crystal, system, method, remark, C_Q (e²qQ/h) of ⁶⁷Zn [MHz]
non-crystalline InGaZnO4 formed by cooling at 270 kelvin per picosecond, "Zn atom (bonded to 4 O; 3.95 Å from the defect) at an O vacancy holding two H (charge 0; as two H on metals; the missing O was bonded to 2 In and 2 Zn; nearest metals Zn at 1.8 Å, Zn at 2.0 Å, In at 2.2 Å, Ga at 3.4 Å and Ga at 3.5 Å)", HSE06 on r2SCAN geometries, such values missed their lab check; a learned potential made the glass; includes a lasting rearrangement of the glass, -14.7